First-principles data

formula, space group, system, theory, remark, result, experiment
PbSnS2, P4mm, -, DFT-LDA, -, theoretical direct band gap 0.603 eV, -
AuO2F6, P-1, (001) in-plane biaxial strain of +4.5%, rev-vdW-DF2, "doubtful: the average over energy may be far from the value at the Fermi level itself, and can even change the other way", density of states within about 0.2 eV of the Fermi energy 1.006 states/eV per atom, -
MoSeTe, R3m, -, PBE+D3(BJ), without LO-TO splitting, top zone-centre optical mode 318 cm^-1, -
NbSi3C4, P3m1, -, PET-MAD-S 1.6 (machine-learned potential), -, elastic tensor component C44 84.97 GPa; Poisson's ratio (Hill) 0.244; longitudinal wave velocity of the polycrystalline aggregate 9.559 km/s; polycrystalline shear wave velocity 5.562 km/s; elastic Debye temperature θD 818.8 K, -
Cd7SeTe6, R-3m, -, DFT (PBE), -, atomic volume 28.0 A^3/atom, -
α-AlF3, -, +0.75% [1-100]/[11-20] shear strain, DFT (PBEsol), without LO-TO splitting, top zone-centre optical mode 694 cm^-1, -
BiSbS3, -, freestanding sheet, r2SCAN+D3(BJ), -, ionization potential 6.18 eV, -
In4Ga2P3As3, Cm, -, DFT (PBE), -, atomic volume 26.2 A^3/atom, -
PdAgNiIn, P3m1, -, PET-OMat-S (machine-learned potential), -, atomic volume 16.7 A^3/atom, -
MnVCS, P3m1, (0001) in-plane biaxial strain of +1.2%, DFT (PBE), -, theoretical energy gap 0.00 eV, -
Cd2Hg2SeSTe2, Pmm2, -1.5% biaxial strain in the (010) plane, DFT (PBEsol), -, distance from selenium to the furthest atom in its first coordination sphere 2.694 angstrom; strain perpendicular to the (010) plane 1.503 %, -
hexagonal Mg2Ni, -, uniaxial [0001] strain of -2%, DFT-LDA, -, density of states within about 0.4 eV of the Fermi energy 0.440 states/eV per atom; ΔE vs. the undeformed cell 2.676 meV/atom; uniaxial stress (tension positive) -2.634 GPa, -
InSb, -, (111) in-plane biaxial strain of -2%, HSE06 hybrid DFT, -, theoretical energy gap 0.00 eV, "unstrained InSb (sphalerite, F-43m): band gap 0.17 eV (300 K, direct)"
Pt6GeSi2, P-62m, -, optB88-vdW, -, density of states within about 0.2 eV of the Fermi energy 0.203 states/eV per atom, -
HFeS2, Pnnm, -, WC, -, density of states within about 0.2 eV of the Fermi energy 0.367 states/eV per atom; spin polarization P close to the Fermi level 6.84 %; largest on-site spin moment 0.712 μB, -
Sr2PbTiO6, P4mm, -, DFT (PBEsol), -, D_calc 6.264 g/cm³; mean distance to the closest neighbouring atom 2.094 angstrom; unit cell dimension a 3.939 angstrom; unit-cell edge length c 8.992 angstrom; shortest Pb nearest-neighbor distance 2.093 angstrom, -